Task: estimate the CCSD(T)//ωB97X-D3(BJ) result for gas-phase CN homolysis to N and C (parent molecule: cyano radical) (remark: not checked against measurements).
Answer: dissociation energy at 0 K 7.55 eV

Task: estimate the CCSD(T)//ωB97X-D3(BJ) result for the gas-phase dissociation BH3(PMe3) → BH3 + PMe3 (remark: not checked against measurements).
Answer: dissociation energy at 0 K 1.61 eV

Task: estimate the B2GP-PLYP-D3(BJ)//ωB97X-D3(BJ) result for the gas-phase dissociation SnH3(OH) → SnH3 + OH (remark: not checked against measurements).
Answer: dissociation energy at 0 K 3.84 eV

Q: What does B2GP-PLYP-D3(BJ)//ωB97X-D3(BJ) give for the gas-phase dissociation Rh(O)H2 → Rh(O)H + H (remark: not checked against measurements)?
A: The dissociation energy at 0 K is 2.13 eV.

Q: What does PBE0-D3(BJ)//ωB97X-D3(BJ) give for the gas-phase dissociation Ga(SiMe3)Cl2 → GaCl2 + SiMe3 (remark: not checked against measurements)?
A: The dissociation energy at 0 K is 3.06 eV.

Task: estimate the CCSD(T)//ωB97X-D3(BJ) result for the CHF + F channel of gas-phase CHF2 dissociation (remark: not checked against measurements).
Answer: dissociation energy at 0 K 4.75 eV

Q: What does ωB97M-V//ωB97X-D3(BJ) give for the gas-phase dissociation InHBr2 → InHBr + Br (remark: not checked against measurements)?
A: The dissociation energy at 0 K is 3.36 eV.

Task: estimate the CCSD(T)//ωB97X-D3(BJ) result for the VOBr + O channel of gas-phase VO2Br dissociation (remark: not checked against measurements; some of this molecule's thresholds have a large triples correction).
Answer: dissociation energy at 0 K 5.79 eV